Calculated properties

According to r²SCAN, orthorhombic VFeP (space group Pnma, #62) has a mean density of states in a window of roughly ±0.4 eV centred on EF of 0.638 states/eV per atom.

According to r²SCAN, a sheet of FePd2O6 (remark: doubtful: the cell's symmetry or starting geometry may have kept it from a lower structure) has a mean density of states in a window of roughly ±0.4 eV centred on EF of 0.319 states/eV per atom and an electron spin polarization in an energy window around EF of 91.04 %.

At the PBEsol level, cubic MgScRhZn (space group F-43m, #216) shows a ΔEf of -0.49 eV per atom.

At the PBEsol+DMFT level, the hexagonal MnPtAl(11-20) surface (space group P63/mmc, #194) (6.4 Å thick film) shows a calculated band gap of 0.00 eV.

At the rVV10 level, a two-dimensional structure of trigonal HfP2O6F2 (space group P-3m1, #164) (thickness of 3 layers) shows a cleaving energy of 0.30 J/m².

According to r2SCAN+SOC, the tetragonal AuGeP2(1 1 0) surface (space group I-42d, #122) (9.8 Å thick film) has a mean density of states in a window of roughly ±0.2 eV centred on EF of 0.274 states/eV per atom.

At the r²SCAN level, Sc substituting for Ta in C14 TaCo2 (space group P63/mmc) (1 in 12) shows a cell length a of 4.788 Å, a cell length c of 7.790 Å, a mean dopant–neighbour distance over the 16 closest atoms of 2.846 Å and an atomic volume change ΔΩ/Ω0 of 0.498 %.

According to PBEsol, the (001) surface of Mg2Y (space group I41/amd) (20.6 Å film) has a work function Φ of 3.18 eV.

At the LDA level, rhombohedral Pd3TeS2 (space group R32, #155) (remark: doubtful: it includes the strain energy of another functional's geometry) shows a ΔEf of -0.29 eV per atom.

According to HSE06, the tetragonal LaCoIrGe2(1 0 0) surface (space group I-4m2, #119) (6.1 Å thick film) has a calculated band gap of 0.00 eV.

According to HSE06, the (0 0 1) surface plane of YAP (yttrium orthoaluminate) (5.2 Å thick film) has an E_vac − E_CBM of 1.69 eV.

According to LDA, the hexagonal CoNi(11-20) surface (space group P-6m2, #187) (3.7 Å thick film) has a magnetic moment of 1.24 Bohr magnetons per atom.

At the r²SCAN level, a Se-on-Te substitution (site 1 of 3) in tetragonal MgCd5Te6 (space group P-4m2, #115) (substitution level 1/12) shows a calculated largest eigenvalue gap in the neighborhood of the Fermi level of 1.356 eV and a calculated E_LUMO − E_HOMO of 1.356 eV.

According to PBEsol+DMFT, rhombohedral Sr2CaNi9 (space group R3m, #160) has a largest persistent d-electron local moment in the paramagnet of 0.286 μB, a maximum instantaneous local moment of a d shell of 0.980 μB and a quasi-particle mass in units of the bare band mass of 2.017.

According to PET-OMat-S (machine-learned potential), orthorhombic FePtMn2Ni4 (space group Amm2, #38) has a ΘD (elastic) of 389.9 K.

At the AM05 level, orthorhombic Be2In4SiGeN8 (space group Amm2, #38) (remark: doubtful: it includes the strain energy of another functional's geometry) shows an excess enthalpy over a mechanical mixture of I-42m BeIn2SiN4 and I-42m BeIn2GeN4 of 2.866 meV/atom.

At the LDA level, a neutral interstitial H atom in tetragonal La3CuN3 (space group P4/mmm, #123) (28-site supercell, all Δμ = 0 relative to the elemental phases) (remark: doubtful: it includes the strain energy of another functional's geometry) shows a defect formation enthalpy ΔHf of -0.46 eV.

According to HSE06, the tetragonal TbRh2B2C(1 0 0) surface (space group I4/mmm, #139) (3.8 Å thick film) (remark: doubtful) has a work function Φ of 4.09 eV.

According to DSH, a neutral F-site vacancy in rhombohedral NaBiF6 (sodium hexafluorobismuthate) (space group R-3, #148) (periodic cell with 32 atoms) (remark: doubtful) has a calculated largest eigenvalue gap in the neighborhood of the Fermi level of 5.080 eV.

According to PET-OMat-S (machine-learned potential), the (110) surface of TiAu2Al (space group P4/mmm) (4.3 Å film) has a surface energy σ of 1.05 J/m².

According to HSE06, the tetragonal Zr3Fe2Ir(1 1 0) surface (space group P4/mmm, #123) (9.0 Å thick film) has a magnetic moment of 0.51 Bohr magnetons per atom.

According to vdW-DF-cx, the rhombohedral B2PSb(11-20) surface (space group R3m, #160) (5.2 Å thick film) has a calculated band gap of 0.00 eV.

According to OFR2, a neutral H interstitial in La2Rh3Al (space group R-3m) (24-atom cell) has a mean density of states in a window of roughly ±0.4 eV centred on EF of 0.445 states/eV per atom.

According to PBEsol, tetragonal CaMg2CdTe2Se2 (space group I4/mmm, #139) (remark: doubtful: the cell and its end members may not have kept one structure) has an excess enthalpy over a mechanical mixture of I4/mmm CaMg2CdSe4 and I4/mmm CaMg2CdTe4 of 26.31 meV/atom.

At the HSE06 level, a N-on-O substitution (site 2 of 2) in tetragonal LaSi2TaO8 (space group I-4, #82) (substitution level 1/32) (remark: doubtful: the cells may differ in a second way, such as a distortion that only some of them made, so their differences needn't come from the stated change) shows a cell length c of 11.82 Å and an atomic volume change ΔΩ/Ω0 of 4.848 %.

At the MS-PBEl level, the rhombohedral LaNi2In(11-20) surface (space group R-3m, #166) (8.8 Å thick film) (remark: doubtful: it includes the strain energy of another functional's geometry) shows a surface energy σ of 1.16 J/m².

At the r²SCAN level, neutral Sb on the Co site (7-fold site) in tetragonal Nb4Co5Sb5 (space group I-4, #82) (periodic cell with 28 atoms) (remark: doubtful: the moment doesn't fit the electron count, so bands are partly filled on this k-mesh) shows a total spin moment per cell of 1.109 μB and a maximum spin magnetic moment on a single atom of 0.283 μB.

At the OFR2 level, Zn substituting for Ge (site 1 of 3) in HfCo6Ge4Si2 (space group P312) (1 in 12) (remark: doubtful: it includes the strain energy of another functional's geometry) shows a substitution energy of 0.34 eV.

At the BEEF-vdW level, a neutral Nb-site vacancy (site 3 of 3) in rhombohedral Nb3Mo4 (space group R3m, #160) (28-atom host supercell, Mo-rich regime) (remark: doubtful: it includes the strain energy of another functional's geometry) shows a defect formation enthalpy ΔHf of 3.62 eV.

According to PBEsol, Cd substituting for Ga in Mg2PdGa3 (space group P63/mmc) (1 in 18) has a substitution energy of 0.42 eV.

According to HSE06, the (101) surface of IrNi5Zn4 (space group P4/mmm) (5.2 Å film) (remark: doubtful: the cells may differ in a second way, such as a distortion that only some of them made, so their differences needn't come from the stated change) has a work function Φ of 4.39 eV.

According to HSE06, the cubic ZrCd3(1 1 1) surface (space group Pm-3m, #221) (10.0 Å thick film) (remark: doubtful) has a mean density of states in a window of roughly ±0.2 eV centred on EF of 0.621 states/eV per atom.